{"formula": "Zr2Sn", "sg": "P63/mmc", "xc": "DFT-PBEsol", "D(E) averaged from about 0.4 eV below to about 0.4 eV above E_F [states/eV per atom]": 0.648}
{"formula": "tetragonal CaMgLaAg", "sg": "#99", "case": "indium-for-magnesium substitution, sublattice concentration 1/8", "xc": "DFT-r2SCAN", "D(E) averaged from about 0.4 eV below to about 0.4 eV above E_F [states/eV per atom]": 0.807}
{"formula": "monoclinic Rh₃Al₄", "sg": "#12", "xc": "BEEF-vdW", "D(E) averaged from about 0.4 eV below to about 0.4 eV above E_F [states/eV per atom]": 0.440}
{"formula": "hexagonal Ti₂NAs", "sg": "#194", "case": "neutral titanium vacancy, 32 atoms per supercell", "xc": "r2SCAN+SOC", "D(E) averaged from about 0.4 eV below to about 0.4 eV above E_F [states/eV per atom]": 0.436}